Simulation summary

harmonic transition-state theory on rev-vdW-DF2 run on surface reaction Si2H6(ads) → 2 SiH3(ads) on Si-terminated tetragonal WSi2(112) with 8.0 Cl per nm² coadsorbed, surface cell area 1.24 nm² (remark: this method missed its lab check on clean surfaces' barriers; the surface itself rearranges; the layer has a lower arrangement that the search missed; may include a further rebuilding of the surface; no saddle, and the path may rise further) finished: log₁₀ of the forward rate constant kf (s⁻¹) at 200 °C = -15.8, log₁₀ of the forward rate constant kf (s⁻¹) at 300 °C = -10.5, log₁₀ of the forward rate constant kf (s⁻¹) at 400 °C = -6.8
r²SCAN run on monoclinic ZrO2 (space group P21/c, no. 14), Cl on the O site neighboring Si on the Zr site (ClO–SiZr), net charge +1, at the O lattice position having 3 Zr atoms 2.05 to 2.16 Å away (remark: such values missed their lab check) finished: ΔEB(O 1s) w.r.t. perfect bulk (initial-state approx., 1 atom, 5.3 Å from defect center) = 0.32 eV, ΔEB(O 1s) w.r.t. perfect bulk (initial-state approx., 1 atom, 5.5 Å from defect center) = 0.33 eV
r2SCAN+rVV10 run on tetragonal (P42/nmc) HfO2 with La on 6.25% of the cation sites and compensating vacancies on 1.56% of the O sites, with the dopants filling adjacent cation planes in turn, normal to the polar phase's c axis, stress-free, Hf30La2O63 cell (remark: not checked against measurements; the tetragonal cell is distorted, and is tetragonal only on average) finished: mean optical dielectric constant = 4.74
r2SCAN+rVV10 run on EtOH adsorbed on InP(100)-(2×2), ending in P dimers with one H each, coverage 0.72 × 10¹⁴ cm⁻², molecular state finished: q_ads (Bader, net) = -0.03 e, ΔE_vac on adsorption = -0.34 eV
optB88-vdW//rev-vdW-DF2 run on NH3 adsorbed on the Mo(321) surface precovered with 3.0 × 10^14 (CH3)3CN/cm², surface cell area 1.67 nm² (remark: the same calculation in rev-vdW-DF2 missed its lab check on clean surfaces; the layer rearranges into a lower form than its reference; the search may have missed a lower arrangement of the layer) finished: adsorption energy, with more negative values meaning stronger binding = -1.03 eV
DD-r2SCAN run on β-Si3N4 (space group P63/m), B on Si's site next to Hf on Si's site, in its lowest form at each charge (remark: not checked against measurements) finished: (0/-) charge transition level above the VBM = 1.47 eV, pressure coefficient of the (0/-1) charge transition level with respect to the valence band edge = 3 meV/GPa, pressure coefficient of the (0/-1) transition level relative to the conduction band, as depth below the CBM = 11 meV/GPa
r2SCAN on HSE06 geometries run on θ-Al2O3 (space group C2/m, no. 12), F on the O site neighboring F on the O site (FO–FO), charge -1, spin 1/2, on the O site with 3 Al at a mean 1.83 Å and the O site with 3 Al at a mean 1.79 Å, about C1 symmetry, nucleus: F with 2 Al at 1.81 to 1.82 Å, part of the defect, 3.0 Å from the atom with the most spin finished: local spin population from Voronoi analysis = 0.011 electrons
HISS run on La on Si's site near the interface of SiO2 on Si3N4, 1.8 Å into the amorphous SiO2 from interface 2, at a site bonded to 1 N + 3 O (remark: one site in one model; the same calculation in HSE06 missed its lab check) finished: trap energy ET − EV for the 0/-1 transition, with respect to the a-Si3N4 valence band = 0.87 eV
r2SCAN+rVV10 on r2SCAN geometries run on amorphous SiO2 bearing OH, reconstructed and then loaded with 4.1 HF per square nanometre, recoil ejection of H2O from the surface, centre-of-mass kick of H2O away from the surface along its normal, H2O not covalently bonded, H uppermost, 1.45 nm² cell, 0 K (remark: not checked against measurements; a learned potential made the glass) finished: neutral H2O removal energy at frozen geometry = 0.87 eV
rev-vdW-DF2 run on the reaction Rh(EtCp)(cod)* → Rh(cod)* + (EtCp)* on Rh(211) precovered with 11.2 H per nm², 1.78 nm² cell, cod: 1,5-cyclooctadiene (remark: this method missed its lab check on clean surfaces' barriers; an adsorbate's ring lies on the surface, and has nearly left its metal) finished: transition-state energy relative to the adsorbed reactant = 0.24 eV
r2SCAN+rVV10 on rev-vdW-DF2 geometries run on pristine (110) surface of rutile SnO2, ordered monolayer of the thiol C7H8S (R-SH → RS* + H*, R = benzyl, H* on a surface anion) (remark: this kind of calculation missed its lab check; sensitive to the slab's thickness) finished: grafting density σ with minimum energy per molecule (σ = 2.33, 3.11 or 4.66) = 2.33 molecules/nm²
r2SCAN+rVV10 run on polar orthorhombic (Pca21) ZrO2 with Ga on 12.5% of the cation sites and compensating vacancies on 3.12% of the O sites, (111) film at +2% biaxial strain, one quasi-random Zr28Ga4O62 cell (remark: not checked against measurements; the polar phase is strongly distorted) finished: theoretical band gap Eg (counting any defect levels) = 4.06 eV
r²SCAN run on amorphous In-Ga-Zn oxide (In:Ga:Zn = 1:2:1), Ga atom (bonded to 4 O at 1.83 to 1.88 Å) (the higher in coupling of 2 such), defect-free, quenched sample 6 (remark: such values missed their lab check; a learned potential made the glass) finished: quadrupole interaction constant C_Q of the ⁷¹Ga nucleus = 10.5 MHz, ηQ = 0.70
GGA-PBEsol run on CaTiO3 in the perovskite structure with 1 In and 1 F substituting for Ti and O, respectively, per 8 f.u., stress-free P1 cell, most stable ordering found, pseudocubic frame with a ≤ b ≤ c (remark: the same calculation in PBEsol on the r2SCAN+rVV10 structure missed its lab check) finished: optical relative permittivity parallel to a = 5.64, high-frequency dielectric constant along b = 5.65, optical dielectric constant along the c axis = 5.43
r2SCAN-D4//ωB97X-D3(BJ) run on the gas-phase ligand exchange Sn(CH3)4 + GeH4 → SnH(CH3)3 + GeH3CH3 (remark: not checked against measurements) finished: H(products) − H(reactants) at 298 K = -2.8 kJ mol⁻¹
DD-RSH-CAM run on HfZrO4 (space group Cmmm, no. 65), Re on the Zr site (ReZr) finished: full width at half maximum of the emission band at 300 K for electron capture at charge +1 = 0.78 eV
HSE run on cubic GaAl3P4 (space group P-43m, no. 215), Zn on the Ga site (ZnGa), atomically ordered alloy finished: nearest-neighbour Zn–P distance, charge state -1 = 2.38 Å, magnitude of the Zn displacement from its lattice site for defect charge -1 = 0.01 Å
PBEsol ΔSCF on r2SCAN+rVV10 geometries run on clean C54-TiSi2(001), C atom (in C3CoO3; bonded to O and Co, and to Si and Ti of the surface) of reacted Co(CO)3(NO) (split into C3CoO3 (on Si and Ti), N (on Si and Ti) and O (on Si and Ti)), coverage 0.64 × 10¹⁴ cm⁻² (remark: its lab check passed, but had no case like this; the thin slab distorts; the surface is metastable, as it has a lower form; other products may be lower) finished: EB(C 1s) (EF = 0, calibrated to one experimental line) = 285.62 eV
HSE run on ferroelectric LiNbO3 (space group R3c, no. 161), B on the Nb site (BNb) (remark: the carriers may be the host's own; a charge may not be stable) finished: highest stable defect charge state = 4 e
r2SCAN+rVV10 run on unsupported (110) nanosheet of 10 cation layers taken from cubic rock-salt AlN (Fm-3m), double-sided adsorption, 5 H2O per side per (2×2) cell of 46 Å² (remark: not checked against measurements) finished: surface stress component parallel to the 5.70 Å lattice vector (positive = tensile) = -1.90 N/m, diagonal component of the surface stress tensor perpendicular to the 5.70 Å lattice vector (tension taken as positive) = 3.27 N/m, magnitude of the surface shear stress along the 5.70 Å cell edge = 0.01 N/m
HSE06 + one-dimensional multiphonon theory run on m-HfO2, Sn on the Hf site neighboring H in an interstitial position (Sn_Hf–H_i), μ_tot(q = 0) = 1 μB, μ_tot(q = -1) = 0 μB, q = 0 in a metastable atomic configuration (remark: one charge is never the lowest (negative U); it has rearranged away from the named sites; one vibration describes it poorly; the host also self-traps holes; other routes probably dominate; depends on where the coupling is taken; such values missed their lab check badly, and real capture can be far faster) finished: direct MPE hole capture cross section at 300 K (initial charge -1) = 4.9e-16 cm², direct MPE hole capture cross section at 150 K (initial charge -1) = 3.7e-16 cm², direct MPE hole capture cross section at 450 K (initial charge -1) = 9e-16 cm², nonradiative hole capture coefficient at 300 K, direct multiphonon emission, for a centre initially in charge state -1 = 3.2e-09 cm³/s, Ea of the hole-capture cross-section σp(T) around 300 K (initial charge state q = -1) = 0.03 eV
r2SCAN+rVV10 run on polar orthorhombic (Pca21) Hf0.5Zr0.5O2 with Sr on 3.12% of the cation sites and compensating vacancies on 1.56% of the O sites, (001) film at -1% biaxial strain, one quasi-random Zr16Hf15SrO63 cell, uniform polarization reversal with the polar and spacer layers swapping roles (remark: not checked against measurements) finished: transition-state energy for polarization switching, relative to the initial polar state = 63.0 meV per formula unit, ΔE between final and initial polarization states, E_final − E_initial, with dopants kept on their original sites = 24.4 meV per formula unit, spontaneous polarisation along c, taken as half the switched charge = 52.3 μC/cm²
rev-vdW-DF2 run on the reaction Ru(Me-amd)2(CO)2* → Ru(Me-amd)(CO)2* + Me-amd* on Al-terminated RuAl(100) precovered with 14.9 Al per nm², 1.61 nm² cell, Me-amd: N,N'-dimethylacetamidinate (remark: this method missed its lab check on clean surfaces' barriers; the surface itself rearranges; the layer is metastable; DFT didn't follow the whole path) finished: transition-state energy relative to the adsorbed reactant = 0.66 eV, transition-state energy referenced to the vapour-phase reactant = -1.57 eV
r²SCAN run on magnesium interstitial in amorphous Ti42C17N41, inserted into the largest voids, then relaxed, average over sites (remark: this method missed its lab check; a learned potential made the glass; single hops understate the barrier to diffusion) finished: E_sol at the saddle point of the easiest hop, referenced to bulk Mg = 0.17 eV
harmonic transition-state theory on RPBE//rev-vdW-DF2 run on Zr(CH3CH(CH2)CH3)Cl3* → ZrCl3* + CH3CH(CH2)CH3* on the Al-terminated D0_23-ZrAl3(110) surface finished: log₁₀ of the forward rate constant kf (s⁻¹) at 200 °C = 10.1, log₁₀ of the forward rate constant kf (s⁻¹) at 300 °C = 10.8, log₁₀ of the forward rate constant kf (s⁻¹) at 400 °C = 11.3, log10 of the reverse reaction rate per site in s⁻¹ at unit coverages and 300 °C = 9.9
r2SCAN+rVV10 run on H2O2 on the (101) face of fluorinated anatase TiO2 with 5.2 terminal F and 5.2 bridging F per nm², coverage 0.86 × 10¹⁴ cm⁻², molecular state finished: deformation energy of the substrate = 0.73 eV, adsorbate preparation energy = 0.02 eV, interaction energy (E_int) of the distorted fragments, adsorbate and surface = -1.19 eV, nonlocal correlation contribution to the adsorption energy (dispersion) = -0.19 eV, ΔE_ZPE on adsorption = 0.09 eV, highest-frequency harmonic mode of the adsorbate = 3652 cm-1
ωB97X-D3(BJ) run on first-order saddle point on the gas-phase ligand-exchange pathway from WH2Cl3 + SiH4 to WH3Cl2 + SiH3Cl, on the doublet potential energy surface finished: interatomic distance R(Si-Cl) of the incipient bond = 2.24 Å, Mayer bond order of the forming Si-Cl bond = 0.75
PBEsol ΔSCF on HSE06 geometries run on amorphous HfO2/amorphous Al2O3 heterostructure, Hf atom (bonded to 6 O at 2.02 to 2.41 Å; 2.2 Å from the defect's centre; 3.6 Å into the amorphous HfO2 from the interface) at an O vacancy (charge 0; 5.1 Å into the amorphous HfO2 from the interface) in a stack (remark: atoms' shifts narrowly missed their lab check; one small model of the interface; the frozen core made Hf's shifts 21% too large in test molecules) finished: EB − ⟨EB⟩ for Hf 4f (average taken inside the amorphous HfO2 without the defect) = -0.37 eV, initial-state contribution to the Hf 4f core-level shift relative to the mean line position inside defect-free amorphous HfO2 = -0.04 eV, Hf 4f final-state shift, referenced to the mean peak position in the interior of the pristine amorphous HfO2 = -0.33 eV
r2SCAN with HSE06 band edges run on YAG (Y3Al5O12), Rh on the Y site (RhY) (remark: such peaks were too low in GaN) finished: PL peak position for radiative electron capture by the 0 charge state = 1.89 eV
r2SCAN molecular dynamics run on initially bare Si(100), with buckled dimers (p(2×2)), after adding 13.5 F per nm², one impact of a neutral 15 eV Ar atom, incident along the normal, aimed at a point 0.1 Å from the middle of the widest gap between the top atoms, on a line that passes 1.44 Å from F 0.5 Å below the top and 0.89 Å from Si 3.5 Å below the top, slab at 0 K, depths below the host's highest atom, negative above it (remark: one trajectory, not a mean) finished: slab KE at t = 1.3 fs = 0.00 eV, slab KE at t = 8.9 fs = 0.00 eV, slab KE at t = 16.6 fs = 0.00 eV, slab KE at t = 24.3 fs = 0.06 eV, slab KE at t = 32.6 fs = 0.97 eV, slab KE at t = 41.7 fs = 2.69 eV
optB86b-vdW on r2SCAN geometries run on orthorhombic IrSi (space group Pnma, no. 62), Fe diffusion by exchange with a vacancy, substitutional on the Ir site, paired with an Ir vacancy, b < a < c setting (remark: not checked against measurements) finished: binding energy of the solute–vacancy pair (positive values mean binding) = 0.00 eV
r2SCAN on r2SCAN+rVV10 geometries run on bare β-Ga2O3(010), surface Ga atom (bonded to 4 O; level with the adsorbate-free surface's top heavy atom; one of 2 alike) beside intact adsorbed HCOOH, coverage 0.73 per nm² (remark: the surface is metastable, as it has a lower form; at best metastable, as a reacted form is lower; a bond of the surface opens) finished: atoms-in-molecules (AIM) charge on Ga in the ground state = 1.88 e, net Bader charge of the core-ionized gallium atom, core-hole charge included = 2.26 e